Computed values

With BEEF-vdW, we obtain for S substituting for Se in Sc2CuSe in P21/m (1 in 8) a density of electronic states g(E) within roughly 0.4 eV on either side of the Fermi level of 0.748 states/eV per atom. With r2SCAN, we obtain for Bi3PS3 (0 1 0) in P2_1/m (6.1 Å film) an electron work function of 4.71 eV. Calculations on Zr3SnN in Cmcm with PET-OMAD-S (machine-learned potential) yield a ΔE_f of -1.18 eV/atom. Calculations on a neutral Pd vacancy in PdAg3 in P63/mmc (24-atom cell) with HSE06 yield a density of electronic states g(E) within roughly 0.4 eV on either side of the Fermi level of 0.222 states/eV per atom. Calculations on the point defect V(Hg)^{0} in WHg2O4 in C2/c (28-atom cell) with r2SCAN yield a calculated largest gap near E_F of 1.576 eV and a calculated ε(lowest unoccupied) − ε(highest occupied) of 1.576 eV. Calculations on ScCuAgAl3 in P63/mmc with HSE06 (remark: doubtful: it includes the strain energy of another functional's geometry) yield an alloy formation enthalpy from the P6/mmm parent compounds ScCu2Al3 and ScAg2Al3 of 19.79 meV/atom. Calculations on the point defect Ga(Si) in β-ZrSi in Cmcm (1 in 12) with PBEsol yield a ΔE_sub of 0.44 eV. Calculations on Cd6GdLa in P-6m2 with HSE06 yield a density of electronic states g(E) within roughly 0.4 eV on either side of the Fermi level of 0.486 states/eV per atom, a spin polarization near the Fermi level of -4.01 % and a max. atomic spin moment m_s of 7.274 μ_B. With vdW-DF2, we obtain for NiCo4 (1 0 0) in C2/m (10.6 Å film) (remark: doubtful: it includes the strain energy of another functional's geometry) a γ_surf of 2.00 J m⁻². With MGGAC, we obtain for Ir4Ru (1 0 0) in I4/m (9.0 Å film) a density of electronic states g(E) within roughly 0.2 eV on either side of the Fermi level of 1.216 states/eV per atom. With r2SCAN, we obtain for Sn2Ni3CuSb (0 1 0) in Cm (8.0 Å film) an electron work function of 4.59 eV. Calculations on TaLaN2O (0 1 0) in Pbcm (11.2 Å film) with vdW-DF yield an EA of 3.38 eV. With N12, we obtain for the point defect V(Sc)^{0} (next to 2 C and 1 N) in Sc8C3N in R-3m (24-atom cell) a density of electronic states g(E) within roughly 0.4 eV on either side of the Fermi level of 0.779 states/eV per atom. With PBEsol, we obtain for Al6AuPd5 in P2/m a density of electronic states g(E) within roughly 0.4 eV on either side of the Fermi level of 0.276 states/eV per atom, an isotropic shear modulus μ (Hill approximation) of 53.28 GPa, an isotropic Young's modulus in the Voigt–Reuss–Hill (VRH) scheme of 144.4 GPa, an isotropic Poisson ratio (VRH) of 0.355, an aggregate compressional wave velocity V_P of 5.256 km s⁻¹ and an aggregate shear-wave velocity V_S of 2.491 km s⁻¹. Calculations on the point defect V(Te)^{0} (site 3 of 4) in Ga4InTe7 in Pmn2_1 (24-atom cell) with LDA (remark: doubtful) yield a net spin magnetisation per cell of 0.100 μ_B and a max. atomic spin moment m_s of 0.041 μ_B. Calculations on the point defect In(Sn) in SnCs2Cl3Br in I4mm (1 in 5) with PBEsol (remark: doubtful) yield a net spin magnetisation per cell of 0.101 μ_B and a max. atomic spin moment m_s of 0.030 μ_B. With r2SCAN, we obtain for RuV2Ta (1 1 0) in F-43m (4.3 Å film) a γ_surf of 2.73 J m⁻². Calculations on the point defect V(Al)^{0} (4-fold site) in Al3Ni2Sc in P6_3/mmc (48-atom cell, from the pure elements) with vdW-DF-cx (remark: doubtful: it includes the strain energy of another functional's geometry) yield an E_form of 1.80 eV. With rigid-ion Morse (force field), we obtain for Zr4Ti3SnO16 in Pmm2 an isotropic shear modulus μ (Hill approximation) of 112.1 GPa, an isotropic Young's modulus in the Voigt–Reuss–Hill (VRH) scheme of 291.6 GPa, an ω_max(Γ) of the simulation cell of 988.2 1/cm, an isotropic Poisson ratio (VRH) of 0.300, an aggregate compressional wave velocity V_P of 8.754 km s⁻¹ and an aggregate shear-wave velocity V_S of 4.678 km s⁻¹. Calculations on the point defect V(Ag)^{0} (site 2 of 5) in Al3InAg12 in P4/mmm (32-atom cell) with TM (remark: doubtful) yield a density of electronic states g(E) within roughly 0.4 eV on either side of the Fermi level of 0.337 states/eV per atom. With r2SCAN, we obtain for ZrHfN2 in P-6m2 a density of electronic states g(E) within roughly 0.4 eV on either side of the Fermi level of 0.244 states/eV per atom. Calculations on the point defect Ba(i)^{0} in FeBaO6I in P312 (27-atom cell, from the pure elements) with r2SCAN+rVV10 (remark: not the ground state) yield an E_form of -2.43 eV. Calculations on the point defect Pb(Ti) in Ti2CaO4 in Cmcm (1 in 12) with LDA (remark: doubtful: it includes the strain energy of another functional's geometry) yield a ΔE_sub of 6.24 eV. Calculations on ReTe2 (0 0 1) in Pa-3 (9.8 Å film) with PBEsol yield a γ_surf of 0.68 J m⁻². With vdW-DF3-opt1, we obtain for the point defect Rh(Zr) in TiZrSe4 in P2/m (1 in 4) a density of electronic states g(E) within roughly 0.4 eV on either side of the Fermi level of 0.279 states/eV per atom. With r2SCAN, we obtain for the point defect V(Nb)^{0} (site 2 of 4) in MoNb7 in P4/mmm (32-atom cell) a density of electronic states g(E) within roughly 0.4 eV on either side of the Fermi level of 1.195 states/eV per atom. Calculations on C substituting for N (next to 1 Al and 3 Ga) in InGa3Al2N6 in P31m (1 in 18) with r2SCAN yield a cell parameter a of 5.574 Å, a length of lattice vector c of 5.228 Å, a mean dopant–neighbour distance over the 4 closest atoms of 1.981 Å and a per-atom volume change ΔV/V_0 of 0.821 %. Calculations on a neutral N vacancy (next to 1 S and 1 V) in VS2N3Cl2 in P-1 (32-atom cell) with PBEsol+DMFT yield a largest local d moment surviving at long times in the paramagnet of 1.225 μ_B and an instantaneous d-shell moment (maximum over sites) of 1.909 μ_B. Calculations on CoMo2Nb2Ti in I4/mmm with PBEsol yield an aggregate shear-wave velocity V_S of 2.771 km s⁻¹ and a Debye temperature from elastic constants of 374.8 K. Calculations on a (001) slab of Zn3Fe4 (about 10 Å thick ({100} on the underlying cubic axes), with Ag for the outermost Zn) with r2SCAN yield a total magnetic moment per atom of 1.56 μB/atom. With HSE06, we obtain for a neutral Mg-on-Ru antisite in MgRu2Ge2 in P4/mbm (30-atom cell) a density of electronic states g(E) within roughly 0.4 eV on either side of the Fermi level of 0.236 states/eV per atom. With rigid-ion Morse (force field), we obtain for CaSr5O6 (0 1 0) in C2/m (16.1 Å film) a γ_surf of 1.08 J m⁻².